DFT results

* van der Waals stack of 3 WSe2 monolayers arranged as AbA/BcB/CbC, sites lettered from the bottom, anions in capitals: LDA (remark: not checked against measurements) fixed lattice constant (a = a_monolayer) 3.252 Å, electrostatic potential difference (vacuum above minus vacuum below) -65.9 mV, vertical 2D polarization (up is positive) -0.583 pC/m
* a 5-layer stack of BN in Ab Bc Ca Ab Bc stacking, sites lettered from the bottom, anions in capitals: rev-vdW-DF2 (remark: not checked against measurements) fixed lattice constant (a = a_monolayer) 2.509 Å, interlayer binding energy per van der Waals gap 21.30 meV/Å^2, electrostatic potential difference (vacuum above minus vacuum below) 558.0 mV, vertical 2D polarization (up is positive) 4.941 pC/m
* 5-layer stack of MoS2 in AbA CaC AcA CaC AcA stacking, sites lettered from the bottom, anions in capitals: LDA (remark: not checked against measurements) fixed lattice constant (a = a_monolayer) 3.120 Å, electrostatic potential difference (vacuum above minus vacuum below) 83.4 mV, vertical 2D polarization (up is positive) 0.738 pC/m
* AbA/BaB/AcA/CaC-stacked 4-layer WS2, sites lettered from the bottom, anions in capitals: LDA (remark: not checked against measurements) fixed lattice constant (a = a_monolayer) 3.131 Å, electrostatic potential difference (vacuum above minus vacuum below) -78.6 mV, vertical 2D polarization (up is positive) -0.696 pC/m
* 5-layer stack of H-MoTe2 in AbA BcB AbA BcB AbA stacking, sites lettered from the bottom, anions in capitals: rev-vdW-DF2 (remark: not checked against measurements) fixed lattice constant (a = a_monolayer) 3.523 Å, interlayer binding energy per van der Waals gap 22.83 meV/Å^2, electrostatic potential difference (vacuum above minus vacuum below) 0.0 mV, vertical 2D polarization (up is positive) 0.000 pC/m
* parallel bilayer of MoSe2 on WSe2 sliding from AbA BcB to AbA CaC stacking, sites lettered from the bottom, anions in capitals, strained to a common lattice: r²SCAN+rVV10 (remark: not checked against measurements) unit cell length a 3.303 Å, in-plane biaxial strain of the WSe2 layer -0.01 %, in-plane biaxial strain of the MoSe2 layer 0.01 %, electrostatic potential step change (top − bottom, in vacuum) 95.5 mV, switchable vertical polarization in 2D (half the absolute difference in areal dipole density between the two states) 0.423 pC/m, interlayer binding energy (in AbA BcB stacking) 21.28 meV/Å²